| crystal | space group | theory | average volume per atom [Å³ per atom] |
|---|---|---|---|
| CsPt<sub>2</sub>IrSe<sub>6</sub> | P-31m | r2SCAN+rVV10 | 30.1 |
| Ca<sub>2</sub>NI | R-3m | DFT-PBE | 23.1 |